Calculated properties

formula & system & theory & remark & quadrupole coupling constant C_Q of ¹¹⁵In [MHz] \\
\hline
a-InGaZnO$_{4}$ (cooling rate 3 K/ps) & In atom (bonded to 5 O; 3.83 Å from the defect) at an O vacancy holding one H (charge +1; as H on metal; the missing O was bonded to 3 Ga; nearest metals Ga at 1.6 Å, Ga at 2.1 Å, Ga at 2.7 Å, Ga at 2.8 Å and In at 3.3 Å) & HSE06 on r²SCAN geometries & such values missed their lab check, which had only other elements; a learned potential made the glass; includes a lasting rearrangement of the glass & -317 \\